First-principles data

SrCaIr2O6 (strontium calcium iridium oxide) (Amm2) by SevenNet-l3i5 (machine-learned potential) -> B0 148 GPa
ordered Si0.25Ge0.75C (Pm-3m) by GFN1-xTB (tight binding) -> B0 184 GPa
NaBiO3 (sodium bismuth oxide) (R-3c) by SevenNet-l3i5+D3(BJ) (machine-learned potential) -> B0 103 GPa
HfZr2MoB8 (hafnium zirconium molybdenum boride) (Pmmm) by PBEsol -> B0 270 GPa
zinc-blende Si0.5Ge0.5 by PBEsol -> B0 82 GPa
Al6PN5 (Cm) by SevenNet-l3i5 (machine-learned potential) -> B0 166 GPa
Fe-Co-Pt-Ni compound Fe5Co2Pt2Ni (P2/m) by MACE-MPA-0 (machine-learned potential) -> B0 186 GPa
Ge4ZrNbTi2O16 (I222) by MACE-MPA-0 (machine-learned potential) -> B0 160 GPa
ordered Mg0.5Zn0.5O (P-4m2) by MACE-MPA-0 (machine-learned potential) -> B0 120 GPa
YInSiGeO7 (P1) by MACE-MPA-0 (machine-learned potential) -> B0 126 GPa
ordered Zr0.5Ti0.5Cu (P4/mmm) by MACE-MPA-0 (machine-learned potential) -> B0 106 GPa
Ti2TaNi3Ge3 (titanium tantalum nickel germanide) (Amm2) by PET-OMat-S (machine-learned potential) -> B0 163 GPa